Simulation summary

bare, unpassivated (100) TiN, surface Ti atom (bonded to H and 5 N; 0.1 Å below the adsorbate-free surface's top heavy atom; one of 2 alike) beside intact adsorbed trisilylamine, adsorption density 0.86 nm⁻²
functional: r²SCAN ΔSCF on r²SCAN+rVV10 geometries
remark: its lab check passed, but had no case like this; its calibration, in a metal, may not carry over; at best metastable, as a reacted form is lower
core-level Ti 2p3/2 binding energy (from the Fermi level, calibrated to one measured line): 454.81 eV